{"compound": "tantalum tungsten molybdenum silicide (TaWMoSi6)", "space_group": "Fmm2", "system": "(100) surface plane, 9.1 Å thick layer", "method": "r2SCAN meta-GGA", "electronic density of states near the Fermi level (within about 0.2 eV) [states/eV per atom]": 0.525}
{"compound": "ordered AlSb0.5As0.5", "space_group": "P4mm", "method": "DFT-LDA", "remark": "doubtful", "electronic density of states near the Fermi level (within about 0.2 eV) [states/eV per atom]": 0.114}
{"compound": "PtNiSn2 intermetallic", "space_group": "Pnnm", "method": "DFT (PBE)", "electronic density of states near the Fermi level (within about 0.2 eV) [states/eV per atom]": 0.414}
{"compound": "fcc La", "space_group": "Fm-3m", "system": "(111) surface, 11.8 Å film", "method": "DFT (PBEsol)", "electronic density of states near the Fermi level (within about 0.2 eV) [states/eV per atom]": 1.721}
{"compound": "Ga2NP", "space_group": "P3m1", "method": "r2SCAN meta-GGA", "electronic density of states near the Fermi level (within about 0.2 eV) [states/eV per atom]": 0.062}
{"compound": "Ti3HfCN3", "space_group": "R3m", "system": "(11-20) surface plane, 4.6 Å thick layer", "method": "r2SCAN meta-GGA", "electronic density of states near the Fermi level (within about 0.2 eV) [states/eV per atom]": 0.391}
{"compound": "Cu3Pt", "space_group": "Pm-3m", "system": "(111) surface, 4.2 Å film", "method": "DFT (PBE)", "remark": "doubtful", "electronic density of states near the Fermi level (within about 0.2 eV) [states/eV per atom]": 0.457}
{"compound": "HfTiSi4", "space_group": "Amm2", "system": "(010) surface, 3.6 Å film", "method": "r2SCAN meta-GGA", "electronic density of states near the Fermi level (within about 0.2 eV) [states/eV per atom]": 0.705}
{"compound": "ordered Zr0.5Ti0.5Si", "space_group": "Pmn2_1", "system": "(100) surface plane, 3.7 Å thick layer", "method": "DFT (PBEsol)", "electronic density of states near the Fermi level (within about 0.2 eV) [states/eV per atom]": 0.748}
{"compound": "Ca2Ag7", "space_group": "Cmcm", "system": "(001) surface, 14.3 Å film", "method": "DFT (PBE)", "electronic density of states near the Fermi level (within about 0.2 eV) [states/eV per atom]": 0.417}
{"compound": "LuRu2Si2", "space_group": "I4/mmm", "system": "(100) surface, 6.2 Å film", "method": "DFT (PBE)", "electronic density of states near the Fermi level (within about 0.2 eV) [states/eV per atom]": 0.692}
{"compound": "lithium rhodium hydride (Li4RhH4)", "space_group": "I4/m", "system": "(001) surface plane, 4.0 Å thick layer", "method": "r2SCAN meta-GGA", "electronic density of states near the Fermi level (within about 0.2 eV) [states/eV per atom]": 0.234}